First-principles data

Within LAK on r2SCAN geometries, a Ga atom (bonded to 4 O at 1.83 to 1.90 Å) in amorphous InGaZnO4 of low density (5.24 g/cm³) (defect-free, quenched sample 5) (remark: such values missed their lab check; a learned potential made the glass) is found to have a C_Q (e²qQ/h) of ⁷¹Ga of 11.8 MHz.
Within LAK on r2SCAN geometries, a Ga atom (bonded to 6 O; 3.98 Å from the defect) at interstitial H (charge -1; as H on metal; nearest metals Ga at 1.6 Å, Ga at 1.7 Å, Ga at 2.5 Å, Ga at 2.6 Å and Ga at 3.2 Å) in a-Ga₂O₃ (remark: such values missed their lab check; a learned potential made the glass; usually not the lowest form at this charge; the sign means little, as η is near 1) is found to have a C_Q (e²qQ/h) of ⁷¹Ga of -9.8 MHz.